First-principles data

Compound & Symmetry & Case & Theory & Remark & Result \\
\hline
normal Al-O bond near the interface of a-Al$_{2}$O$_{3}$ on a-SiO$_{2}$ & - & 0.1 Å into the amorphous Al2O3 from interface 2, total charge 0, reaction: Al-O + H2 → Al-H + H-O & DFT-r2SCAN & one path at one site in one model; the bonds that change differ from those named; more than one step, with one saddle converged; not checked against measurements & ΔE‡ (forward) 1.97 eV; E$_{a}$,rev 1.10 eV \\
bare Cu2O(111) & - & reaction AlMe3 → AlMe2* + Me* (dissociative adsorption), 1.24 nm² cell & r2SCAN+rVV10 & not checked against measurements; includes a rearrangement of the surface; the reference surface relaxed to a lower form & initial-state adsorption energy ΔE$_{ads}$ (negative if energetically favourable) -2.44 eV \\
As$_{2}$Se$_{3}$ & C2/m, No. 12 & Ca$_{\mathrm{As}}$ center, on the 4i site with 6 Se neighbours at a mean 2.68 Å & r2SCAN+rVV10 with HSE06 band edges & a further charge may be stable; this method missed its lab check & upper limit of the stable charge-state range 0.00 e; lowest value of q among the stable charge states -1 e \\
rhombohedral LaAlO$_{3}$ & R-3c, No. 167 & V$_{\mathrm{La}}$ center, net spin 4 μB at charge +1 and 3 μB at charge 0 & HISS & the spin is unsure & generalized coordinate change ΔQ, charge states +1/0 3.25 amu^½ Å; maximum ionic displacement between the +1 and 0 charge states 0.25 angstrom \\
perovskite-phase CaTiO$_{3}$ with Zn occupying 1 of the Ti sites and La occupying 2 of the Ca sites in 8 formula units & - & lowest arrangement found, stress-free, space group P1, pseudocubic axes a ≤ b ≤ c & PBEsol on r2SCAN+rVV10 geometries & not checked against measurements & avg. O Born effective charge (BEC, aa component) -2.97 e; mean Born effective charge Z*$_{bb}$ of O -2.95 e; mean oxygen Born dynamical charge along c -2.92 e \\
gas-phase abstraction Sc(Me-amd)Cp2 + H → Sc(CH3NC(CH2)NCH3)Cp2 + H2 & - & Me-amd: N,N'-dimethylacetamidinate & transition-state theory with Eckart tunneling on PW6B95-D3(BJ)//ωB97X-D3(BJ) & not checked against measurements & log₁₀ of the rate coefficient in cm³ molecule⁻¹ s⁻¹ at 100 °C in the high-pressure limit -14.2; log₁₀ of the rate coefficient in cm³ molecule⁻¹ s⁻¹ at 200 °C in the high-pressure limit -13.6; log₁₀ of the rate coefficient in cm³ molecule⁻¹ s⁻¹ at 300 °C in the high-pressure limit -13.2; log₁₀ of the rate coefficient in cm³ molecule⁻¹ s⁻¹ at 400 °C in the high-pressure limit -12.8 \\
Mg lattice diffusion in bcc Mo & - & - & RPBE & the same calculation in r2SCAN missed its lab check & relative energy of substitutional Mg, referenced to the most stable Mg state there 0.00 eV; relative energy of the substitutional Mg–vacancy pair on Mo sites, referenced to the most stable Mg state there 2.62 eV \\
antipolar orthorhombic (Pbca) HfO$_{2}$ with Sr on 3.12% of cation sites, compensating vacancies on 1.56% and uncompensated vacancies on 1.56% of O sites & - & stress-free, one quasi-random Hf31SrO62 cell & r2SCAN+rVV10 & not checked against measurements & shortest axis of the pseudocubic unit cell 4.996 angstrom; intermediate pseudocubic lattice parameter 5.072 angstrom; longest pseudocubic lattice parameter 5.234 angstrom \\
centrosymmetric orthorhombic HfO$_{2}$ (Pbcn) & - & clamped to the polar phase's (101) plane at +3% biaxial strain, in its own lowest orientation & DFT-r2SCAN & not checked against measurements & computed VBM–CBM gap 5.44 eV \\
the reaction SiHCl3* → SiHCl2* + Cl* on Si-terminated tetragonal MoSi2(112) precovered with 5.6 I per nm² & - & 1.24 nm² cell & harmonic transition-state theory on RPBE//rev-vdW-DF2 & the surface itself rearranges; the layer rearranges into a higher form than its reference, and a lower one may exist; the barrier may be too high, as the path starts above the reactants' lowest state; the search may have missed a lower arrangement of the layer & log10 k$_{b}$ (s⁻¹ per site, unit coverages) at 300 °C 6.3 \\
amorphous InGaZnO$_{4}$ slab bearing 6.9 OH per square nanometer of surface & - & band of the wag of CH2 bonded to C and N (mixed with the umbrella of CH3 bonded to C; 2 modes per cell) at the reacting site before the step O-H* + O-SiH2(NEt2)* → (O)2SiH2* + HNEt2 (earlier: SiH2(NEt2)2 binds at O-H and loses NEt2 as HNEt2), 1.2 nm² cell & r2SCAN+rVV10 & not checked against measurements; one small patch, and a learned potential made the glass & IR intensity per cell with the field normal to the surface 8.6 km/mol \\
a 6-atom Sb cluster on monolayer MoTe2 & - & unreacted with the surface & HSE06+D3(BJ)//r2SCAN+rVV10 & the same calculation in r2SCAN+rVV10 missed its lab check; the flat form isn't level & E$_{upright}$/heaped − E$_{flat}$ -1.72 eV \\
tin-doped InSb (F-43m) with a dopant concentration of 4.5×10²⁰ atoms/cm³ (3.12% of the indium replaced) & - & periodic array of neutral dopants, at the undoped r2SCAN+rVV10 lattice, no spin-orbit coupling & HSE06 on r2SCAN geometries & not checked against measurements; the sampled k-points may miss some valleys & penetration of the Fermi level into the conduction band of the impurity-free host with as many electrons in a uniform positive background 0.973 eV \\
the reaction SiH3N(CH3)2* → SiH2N(CH3)2* + H* on Si-terminated Mo3Si(110) precovered with 8.9 Si per nm² & - & 1.35 nm² cell & harmonic transition-state theory on rev-vdW-DF2 & this method missed its lab check on clean surfaces' barriers; may be too fast, as any rise to the separated fragments isn't counted & log10 of the forward rate constant in s⁻¹ at 200 °C 7.8; log10 of the forward rate constant in s⁻¹ at 300 °C 8.5; log10 of the forward rate constant in s⁻¹ at 400 °C 9.1; common logarithm of the reaction probability per molecule striking the surface from the gas at 300 °C -2.2 \\
α-cristobalite SiO2(101) with 4.9 single silanols per nm² & - & band of the Si-O stretch of O bonded to Hf and Si (mixed with the Hf-O stretch of O bonded to Hf and Si; one mode per cell) at the reacting site before the step Hf-O-H* + ZnEt2 → Hf-O-ZnEt* + C2H6 (earlier: HfCl4 binds at O-H and loses Cl as HCl, then H2O replaces the grafted group's Cl with OH, releasing HCl (three times)), 1.6 nm² cell & r2SCAN+rVV10 & not checked against measurements & IR intensity per cell with the field normal to the surface 400 km/mol \\
Ge(100)-(2×1) + 1 H per dimer atom + 0.8 O/nm² & - & 1.28 nm² cell & rev-vdW-DF2//r2SCAN+rVV10 & r2SCAN+rVV10 missed its lab check on level shifts & modification-induced vacuum level shift, measured against the potential deep inside the slab 0.01 eV \\
amorphous gallium zinc oxide with an atomic Ga:Zn ratio of 2:1 & - & Ga atom (with a share of the trapped electrons; neighbours O at 1.87, 1.89 and 1.92 Å; nearest metal Zn at 2.31 Å; 4.15 Å from the defect) at interstitial H (charge -1; as a hydroxyl; nearest metals Zn at 2.2 Å, Zn at 2.5 Å, Ga at 2.5 Å, Ga at 2.7 Å and Ga at 2.7 Å) & HSE06 on r2SCAN geometries & such values missed their lab check; a learned potential made the glass; the structure isn't a minimum in HSE06; metals trap two of the electrons; includes a lasting rearrangement of the glass & C_Q(⁷¹Ga) -34.7 MHz; EFG asymmetry parameter η 0.19 \\
gas-phase dissociative electron attachment e⁻ + AlMe2(CH2SiMe3) → AlMe2⁻ + CH2SiMe3 & - & - & CCSD(T)//ωB97X-D3(BJ) & not checked against measurements & thermodynamic threshold energy at 0 K 2.64 eV \\
Ti(CH$_{3}$)Cl$_{3}$_ads + Si_ads → Ti(CH$_{3}$)Cl$_{2}$_ads + SiCl_ads on (Si,Ti)-terminated Ti$_{5}$Si$_{3}$(0001) & - & - & r2SCAN+rVV10//rev-vdW-DF2 & this method puts whole depositions too far uphill; run without spin, with rev-vdW-DF2's change with spin added; the program warned about an electronic state & Δ$_{r}$E for separately adsorbed species -0.38 eV \\
amorphous indium zinc oxide with an atomic In:Zn ratio of 2:1 & - & O atom (bonded to 3 In and 1 Zn; 3.21 Å from the defect) at an O vacancy holding two H (charge 0; as two H on metals; the missing O was bonded to 4 In; nearest metals In at 2.1 Å, In at 2.3 Å, In at 2.4 Å, In at 2.8 Å and Zn at 3.7 Å) & DFT-r2SCAN & not checked against measurements; a learned potential made the glass; with the core hole its sign may differ & initial-state O 1s binding energy relative to the average for oxygen in the defect-free film -0.21 eV; initial-state contribution to the O 1s binding energy shift, referenced to the same atom with no defect present -0.04 eV \\
tetragonal rutile SnO$_{2}$ & - & Pd$_{\mathrm{Sn}}$ center, in its lowest form at each charge & HSEsol & not checked against measurements & transition level ε(0/-) measured from the VBM 2.99 eV; pressure coefficient of ε(0/-1) − E$_{V}$ 28 meV/GPa; ∂(E$_{CBM}$ − ε(0/-1))/∂P 25 meV/GPa \\
indiffusion of atomic sulfur at the nickel/silicon-terminated NiSi(111) surface & - & axes b < a < c, 1.3 S atoms/nm², from its most stable site up to 2.15 Å deep to that 2.15 to 4.3 Å deep & r2SCAN+rVV10 on rescaled rev-vdW-DF2 geometries & not checked against measurements; a whole plane shifted sideways, so it may depend on the slab's size; metastable, as a structure with a displaced host atom lies over 1 eV lower; the saddle leads to a state with a displaced host atom; not the effective barrier, as the route passes a lower minimum that would trap the atom & energy of the saddle point relative to the starting site, without zero-point energy 0.12 eV \\
a-InGaZnO (In:Ga:Zn = 5:1:3) & - & O atom (bonded to 1 In and 3 Zn; 3.78 Å from the defect) at an O vacancy holding one H (charge -1; as H on metal; the missing O was bonded to 1 In, 1 Ga and 1 Zn; nearest metals Zn at 1.5 Å, In at 2.1 Å, Ga at 2.5 Å, Zn at 3.3 Å and Zn at 3.4 Å) & DFT-r2SCAN & such values missed their lab check; a learned potential made the glass; it may ionize in a larger cell; metals trap two of the electrons, and in HSE06 such forms are almost never as stable as charge +1; the sign means little, as η is near 1 & ¹⁷O NMR quadrupolar coupling parameter C_Q -1.41 MHz; EFG asymmetry parameter η 0.94 \\
InP & - & As$_{\mathrm{In}}$ center, charge +1, spin 1/2, about Td symmetry, nucleus: P with 4 In at 2.56 to 2.57 Å, 4.23 Å from the atom with the most spin, mean of 12 alike & PBEsol on HSE06 geometries & - & integrated spin magnetization in the atom's Voronoi volume 0.011 electrons \\